Computed values

When 1T-PdTe2 is calculated with RPBE + Boltzmann transport with electron-phonon scattering (remark: the same calculation in r2SCAN missed its lab check on Hall coefficients for a constant mean free path; without dispersion, so weakly bound layers or chains may lie too far apart), the ordinary Hall coefficient for B ∥ a and ωcτ ≪ 1 at 295 K (RH < 0 for electrons) is -2.10 ×10⁻¹⁰ m³/C, the low-field ordinary RH (295 K, H ∥ c) is -3.30 ×10⁻¹⁰ m³/C, the direction-averaged initial slope dρ_H/dB of the ordinary Hall resistivity at 295 K (negative if electron-like) is -2.50 ×10⁻¹⁰ m³/C and the μ_Hall (295 K, e-ph scattering only, from direction-averaged quantities) is 9.6 cm2/V·s.

We ran HSE06 hybrid DFT on interstitial K in 3C-SiC in F-43m and found that its distance between K and its nearest neighbor C in the +1 charge state is 2.01 Å and its distance between K and its nearest neighbor C in the 0 charge state is 2.01 Å.